DFT results

According to r²SCAN, K<sub>2</sub>ZnGe<sub>3</sub> in P6/mmm, no. 191 has a theoretical density of 3.64 g/cm^3, a crystal binding energy relative to isolated atoms of 2.67 eV atom⁻¹ and a N(E<sub>F</sub>) of 0.23 per eV per atom.

According to r2SCAN0, BeSiF6 in Imm2 has an atomic volume of 11.1 Å³/atom.

According to r²SCAN, Mn<sub>2</sub>BC in Cmcm, no. 63 has an atomic volume of 8.5 Å³/atom.

According to r²SCAN, Li2Co3Mn5Se10 in C222 has an atomic volume of 23.1 Å³/atom.

At the HSE06 level, AgGaP<sub>2</sub>Se<sub>6</sub> in P-31c, no. 163 shows a calculated band gap of 1.44 eV. In the lab, AgGaP2Se6 (α, orthorhombic, Pbca) shows a band gap of 2.6 eV.

According to r²SCAN, CsLuBiF7 in P1 (no spin) has an E<sub>form</sub> of -3.41 eV atom⁻¹.

According to r2SCAN+rVV10, TiBe<sub>2</sub>ZnGe<sub>2</sub> in P4mm, no. 99 has a net magnetization of 0.00 μB per atom.

At the PBE level, TiV<sub>5</sub>B<sub>2</sub> in Pmmn, no. 59 shows a theoretical density of 5.74 g/cm^3, an energy above the convex hull of competing phases of 58 meV per atom, a crystal binding energy relative to isolated atoms of 5.99 eV atom⁻¹ and a N(E<sub>F</sub>) of 1.13 per eV per atom.

According to r²SCAN, Ti<sub>2</sub>Co<sub>3</sub>Ni<sub>3</sub> in P6<sub>3</sub>/mmc, no. 194 has an E<sub>form</sub> of -0.30 eV atom⁻¹.

According to r²SCAN, Ni<sub>9</sub>ZnAs<sub>2</sub> in I4/mmm, no. 139 (remark: the magnetic order is undecided) has a maximum magnetic moment on an individual atom of 0.76 μ_B, a spontaneous magnetization of 0.00 T, an unsigned degree of spin polarisation at E<sub>F</sub> of 0.0 % and an energetic preference for ferromagnetism over the lowest-lying alternative ordering of 0.0 meV per magnetic atom.

At the r2SCAN+rVV10 level, LaMn<sub>2</sub>BiO in Cmcm, no. 63 shows a theoretical density of 7.62 g/cm^3, an energy above the convex hull of competing phases of 27 meV per atom, a crystal binding energy relative to isolated atoms of 4.77 eV atom⁻¹ and a N(E<sub>F</sub>) of 0.35 per eV per atom.

At the r2SCAN+U level, Li<sub>2</sub>NiAlO<sub>4</sub> in C2/c, no. 15 shows an atomic volume of 8.1 Å³/atom.

According to the RPA on the volume (on PBEsol's orbitals), Li<sub>4</sub>GeO<sub>3</sub>(O<sub>2</sub>) in Pmn2<sub>1</sub>, no. 31 has a volume in the random-phase approximation of 8.49 Å³/atom.

At the r2SCAN+rVV10 level, Cl6RuTl2 in I4/mmm shows a calculated band gap of 0.28 eV.

At the r2SCAN+rVV10 level, Na<sub>4</sub>MoO<sub>5</sub> in C2/m, no. 12 shows a theoretical density of 3.27 g/cm^3 and a crystal binding energy relative to isolated atoms of 4.52 eV atom⁻¹.

At the r2SCAN+U level, Sr<sub>2</sub>MnAlO<sub>5</sub> in Ima2, no. 46 shows a maximum magnetic moment on an individual atom of 3.28 μ_B, a spontaneous magnetization of 0.00 T and an energetic preference for ferromagnetism over the lowest-lying alternative ordering of -8.9 meV per magnetic atom.